crystal; space group; method; remark; result
BiCsSTe; R3m; HSE06; without LO-TO splitting; top optical phonon 205 cm-1
MgY2HfO6; R3; SevenNet-0 (machine-learned potential); -; bulk modulus 124 GPa